r2SCAN gives the 12 O atoms (those within 4 Å of the defect) at an O vacancy (charge +2; the missing O was bonded to 2 In and 1 Zn; nearest metals In at 2.2 Å, Ga at 2.4 Å, Zn at 2.7 Å, Ga at 3.0 Å and In at 3.0 Å) in amorphous InGaZnO4 (remark: not checked against measurements; a learned potential made the glass; without the cell's charged background, about 0.2 eV higher per unit of positive charge) a mean initial-state O 1s binding-energy shift (relative to the same atoms without the defect) of -0.15 eV.

ωB97M-V/SMD//B3LYP-D4 gives the first intermediate in the aqueous cleavage of the Si-As bond of Si(OH)3-AsH2 (a cluster model of arsenic-doped silicon) by HF (3 further explicit waters, etchant at 1 mol/L, associative path; at this point: adduct) a Si-As Wiberg bond order (bond to the leaving group) of 0.86, an intrinsic atomic orbital charge on the central Si of 1.63 e, an intrinsic atomic orbital charge on the leaving As of -0.18 e and a Si-F Wiberg bond order (new bond) of 0.46.

r2SCAN+rVV10 predicts that a 2-atom Ni cluster on bare β-Si3N4(0001) (lowest form found, unreacted with the surface) (remark: this method missed its lab check; the surface is metastable, as it has a lower form) has a binding energy per atom against isolated adatoms (positive if bound) of 0.03 eV, an energy to detach one atom as an isolated adatom of 0.05 eV, an energy per atom relative to the bulk metal of 0.36 eV and a binding energy per atom against free atoms (positive if bound) of 4.49 eV.

rev-vdW-DF2 predicts that CH3CH2CH3 adsorbed on Ru(10-15) has a C-C bond length within the adsorbate of 1.53 Å.

r2SCAN predicts that an O atom (bonded to 4 In at 2.15 to 2.26 Å) in amorphous oxide with a metal composition of In:Ga:Zn = 10:1:1 (pristine structure from quench run 4) (remark: such values missed their lab check; a learned potential made the glass) has a quadrupole coupling C_Q of ¹⁷O of 2.15 MHz and a field-gradient asymmetry η of 0.68.

r2SCAN-D4//ωB97X-D3(BJ) predicts that dissociative electron attachment to gas-phase NbF4 yielding F⁻ and NbF3 (remark: not checked against measurements; a ground state's spin is unsure) has a thermochemical threshold energy at 0 K of 2.54 eV.

PBEsol gives polar orthorhombic (Pca21) ZrO2 with Y on 6.25% of the cation sites, Ti on 3.12% of the cation sites and compensating vacancies on 1.56% of the O sites (stress-free, one quasi-random Zr29Y2TiO63 cell, uniform polarization reversal with oxygen crossing the cation planes, through Pbcm) (remark: not checked against measurements) a switching barrier of 125.4 meV per formula unit, an energy of the reversed state relative to the start, with the dopants left in place of 4.5 meV per formula unit and a spontaneous polarization (half the charge switched along c) of 67.0 μC/cm².

r2SCAN predicts that a Zn atom (bonded to 4 O; 3.43 Å from the defect) at an O vacancy holding one H (charge -1; as H on metal; the missing O was bonded to 2 In and 1 Ga; nearest metals In at 1.4 Å, In at 1.8 Å, Ga at 2.3 Å, Zn at 3.4 Å and Zn at 3.4 Å) in amorphous oxide with a metal composition of In:Ga:Zn = 1:3:2 (remark: such values missed their lab check; a learned potential made the glass; metals trap two of the electrons, and in HSE06 such forms are almost never as stable as charge +1) has a quadrupole coupling C_Q of ⁶⁷Zn of 22.8 MHz and a field-gradient asymmetry η of 0.14.

r2SCAN predicts that an O atom (neighbours Ga at 1.88 Å (which has 4 O), Zn at 1.96 Å (4 O), In at 2.16 Å (4 O), Zn at 2.28 Å (4 O); 2.61 Å from the defect) at an O vacancy holding one H (charge +1; as H on metal; the missing O was bonded to 1 In, 1 Ga and 1 Zn; nearest metals Ga at 1.6 Å, In at 2.1 Å, Zn at 2.4 Å, Zn at 3.2 Å and Zn at 3.3 Å) in amorphous oxide with a metal composition of In:Ga:Zn = 1:1:2 (remark: such values missed their lab check; a learned potential made the glass) has a quadrupole coupling C_Q of ¹⁷O of -3.02 MHz and a field-gradient asymmetry η of 0.74.

scalar-relativistic r2SCAN gives an isolated pair of neutral S and Lu atoms (lowest electronic state found, classical scattering by the repulsive part of the potential, Lu striking S at rest, by laboratory energy) (remark: not checked against measurements) a nuclear stopping cross section (at 646 eV) of 674 eV Å², a nuclear stopping cross section (at 1937 eV) of 1250 eV Å², a nuclear stopping cross section (at 6457 eV) of 2190 eV Å² and a nuclear stopping cross section (at 19372 eV) of 3390 eV Å².

transition-state theory on HSE06-D3(BJ)//r2SCAN+rVV10 with a ωB97M-V cluster correction gives the reaction Cl* + H* → HCl(g) (recombinative desorption) at neighbouring atoms of two dimers in one row (Si-Cl and Si-H) on otherwise H-covered Si(001)-2×1, with one Ge atom in the nearest like top site that isn't bonded to the site (2.36 nm² cell) (remark: r2SCAN+rVV10 missed its lab check on barriers; a lower path may exist; the saddle may be that of another motion) a log10 of the rate constant of crossing the barrier in s⁻¹ (400 °C) of -9.5, a log10 of the rate constant of crossing the barrier in s⁻¹ (600 °C) of -3.9, a log10 of the rate constant of crossing the barrier in s⁻¹ (800 °C) of -0.4 and a log10 of the rate constant of crossing the barrier in s⁻¹ (1000 °C) of 2.0.

PBEsol predicts that Pca21-phase HfO2 with Zr on 25% of cation sites, the Zr dopants taking adjacent cation planes normal to the polar phase's c axis in succession (zero stress, Hf24Zr8O64 supercell, homogeneous switching with the polar and spacer layers exchanging roles) (remark: not checked against measurements) has an energy of the reversed state relative to the start, with the dopants left in place of 0.0 meV per formula unit and a spontaneous polarization (half the charge switched along c) of 54.4 μC/cm².

r2SCAN + T-matrix and Boltzmann transport predicts that the Ir_C defect in C in Fd-3m (q = +1, no scattering by free electrons or holes) (remark: this method missed its lab check on dopants that give free carriers) has a lattice thermal conductivity at 300 K (1e17 defects/cm³) of 2310 W/(m K), a lattice thermal conductivity at 300 K (1e18 defects/cm³) of 2140 W/(m K), a lattice thermal conductivity at 300 K (1e19 defects/cm³) of 1470 W/(m K) and a lattice thermal conductivity at 300 K (1e20 defects/cm³) of 472 W/(m K).

PBEsol on HSE06 geometries predicts that N_i–N_i in monoclinic HfO2 in P21/c (charge -1, spin 1/2, about Ci symmetry, nucleus: O with 3 Hf at 2.06 to 2.11 Å and 1 N at 2.34 Å, 2.34 Å from the atom with the most spin, mean of 2 alike) has an isotropic ¹⁷O hyperfine coupling a of -5.34 MHz, an axial ¹⁷O hyperfine coupling b (A∥ = a + 2b) of -4.52 MHz, a quadrupole coupling eQVzz/h of ¹⁷O of 1.91 MHz and a net spin on the atom (in its Voronoi cell) of 0.031 electrons.

LC-ωPBE-D3(BJ)/SMD//B3LYP-D4 predicts that H3PO4(aq) + In(OH)2(SbH2)(H2O)(aq) → P(O)(OH)2(OIn(OH)2(H2O))(aq) + SbH3(aq) (1 M undissociated species in pure water, implicit solvent only) (remark: checked against only a few measurements) has a Gibbs energy of reaction at 25 °C of 3.9 kJ/mol.

r2SCAN+rVV10 predicts that Cu2 cluster adsorbed on monolayer MoTe2 (lowest-energy structure lying parallel to the surface) has a shortest Cu-Cu distance within the cluster of 2.31 Å, a shortest distance to a surface Te atom of 2.51 Å, a net Bader charge on the cluster of 0.11 e, a net Hirshfeld spin moment on the cluster of 0.0 μB and an adhesion energy against the free cluster frozen in this shape (positive if bound) of 1.85 eV.

HSE06 on r2SCAN+rVV10 geometries gives (Gd, Nb) co-doped monoclinic ZrO2 (P21/c) with 3.12% Gd and 3.12% Nb on the cation sites (zero pressure, one Zr30GdNbO64 SQS) (remark: not checked against measurements) an energy relative to the polar Pca21 phase of -56.5 meV per formula unit.

r2SCAN+rVV10 gives H2O adsorbed on a free monolayer of WS2 (coverage 0.72 per nm², intact) a deformation energy of the surface of 0.00 eV, a deformation energy of the adsorbate of 0.00 eV, an interaction energy of the deformed adsorbate and surface of -0.14 eV, a nonlocal dispersion term of the adsorption energy of -0.08 eV, a zero-point energy change on adsorption of 0.02 eV and a highest harmonic wavenumber of the adsorbate of 3878 cm-1.

ωB97M-V//ωB97X-D3(BJ) gives gaseous ZnEt(NHtBu) (name: (tert-butylamido)(ethyl)zinc) (remark: not checked against measurements; the ion is at best metastable) an adiabatic electron affinity of -0.34 eV and an anion vertical detachment energy of 0.36 eV.

ωB97X-D3(BJ) predicts that gaseous ZrCpCl⁺ (doublet, cation of: chloro(cyclopentadienyl)zirconium) has a Hirshfeld charge on the Zr atom of 0.93 e, a Hirshfeld charge on the cyclopentadienyl ligand of 0.23 e, a Hirshfeld charge on the Cl atom of -0.16 e, a Hirshfeld spin population on the Zr atom of 0.88, a Hirshfeld spin population on the cyclopentadienyl ligand of 0.12 and a Hirshfeld spin population on the Cl atom of 0.01.

PBE0-D3(BJ)//ωB97X-D3(BJ) gives the gas-phase dissociative electron attachment e⁻ + tBuNHNH2 → (CH3)3CNNH2⁻ + H (parent molecule: tert-butylhydrazine) (remark: not checked against measurements) a thermochemical threshold energy at 0 K of 3.34 eV.

harmonic transition-state theory on rev-vdW-DF2 gives the reaction CH2CHCH* → C2H2* + CH2* on Si-terminated NiSi2(111) (remark: this method missed its lab check on barriers) a log10 of the forward rate constant in s⁻¹ (200 °C) of -7.1, a log10 of the forward rate constant in s⁻¹ (300 °C) of -3.6, a log10 of the forward rate constant in s⁻¹ (400 °C) of -1.1 and a log10 of the backward rate constant in s⁻¹ (300 °C, per site at unit coverages) of 4.6.

PBE0-D3(BJ)//ωB97X-D3(BJ) gives the gas-phase dissociation YCl2(OiPr) → YCl2 + OiPr (remark: not checked against measurements) a bond dissociation energy at 0 K of 4.93 eV.

HSE06-D3(BJ) on r2SCAN+rVV10 geometries predicts that an antiparallel bilayer of HfS2 on ZrS2 midway between AbC AcB and AbC BaC stacking (sites lettered from the bottom, anions in capitals, strained to a common lattice) (remark: not checked against measurements) has an electrostatic potential step (vacuum above minus below) of 14.4 mV.

rev-vdW-DF2 gives the reaction CH3CH2OH* → CH3CHOH* + H* on W(110) (remark: this method missed its lab check) an activation barrier from the adsorbed reactant of 0.66 eV and an energy of the transition state relative to the gas-phase reactant of -0.30 eV.

ωB97M-V//ωB97X-D3(BJ) gives gaseous RhCl(OH) (name: chloro(hydroxo)rhodium) a change in the cation's energy on relaxing from the neutral's geometry of -0.30 eV and a change in the anion's energy on relaxing from the neutral's geometry of -0.15 eV.

r2SCAN+rVV10 predicts that one H2O molecule on a suspended pristine bilayer of hexagonal SiO2 (in its well within the opening) has a longest O-H bond length in the molecule of 0.969 Å, a widening of the opening (mean in-plane move of the nearest atoms away from the guest) of 0.00 Å, a largest displacement of an atom of the sheet of 0.07 Å and a net spin moment of 0.00 μB.

r2SCAN+rVV10 predicts that the band of the bend of NH bonded to two Si (mixed with the wag of NH2 bonded to Si; the lower in wavenumber of 2 such; one mode per cell) at the reacting site after the step N-H* + SiMe3(NMe2) → N-SiMe3* + HNMe2 on (2×1)-reconstructed Si(100) surface with each dimer capped by one NH2 and one H and all NH2 on the same side of the row (slab model with a cell area of 1.2 nm²) (remark: the product may have lower forms) has a harmonic wavenumber of 540 cm-1 and a harmonic wavenumber with D in place of H of 412 cm-1.

r2SCAN+rVV10 predicts that HNMe2 adsorbed on bare NiSi(010), in the setting Pnma, whose b is the shortest axis (intact molecule, surface coverage 0.89 nm^-2) (remark: the thin slab distorts; the surface is metastable, as it has a lower form) has a net Bader charge on the adsorbate of -0.06 e and a work function change on adsorption of -1.05 eV.

PBEsol on r2SCAN+rVV10 geometries predicts that a vacuum-separated Hf0.5Zr0.5O2 (011) slab containing 3 cation planes and constructed from the non-centrosymmetric orthorhombic structure (space group Pca2_1) (bulk Ps along c, interleaved Hf and Zr atomic layers, nothing adsorbed, faces named from the direction of Ps as cut) (remark: not checked against measurements) has an energy of the crystal that it was cut from relative to the bulk monoclinic (P21/c) phase of 55.2 meV per cation.

r2SCAN+rVV10 gives Al(CH3)3 adsorbed on the bare NiAl(110) surface (intact molecule, surface coverage 1.08 nm^-2) a net Bader charge on the adsorbate of -0.12 e and a work function change on adsorption of -0.17 eV.

r2SCAN predicts that a Ga atom (bonded to 4 O; 2.40 Å from the defect) at interstitial H (charge +1; as a hydroxyl; nearest metals Ga at 2.4 Å, In at 2.5 Å, Ga at 2.7 Å, Ga at 2.8 Å and In at 3.2 Å) in amorphous oxide with a metal composition of In:Ga:Zn = 2:2:1 (remark: not checked against measurements; a learned potential made the glass; without the cell's charged background, about 0.2 eV higher per unit of positive charge; with the core hole its sign may differ) has an initial-state Ga 1s binding-energy shift (relative to its element's mean in the defect-free film) of -0.09 eV and an initial-state Ga 1s binding-energy shift (relative to the same atom without the defect) of 0.14 eV.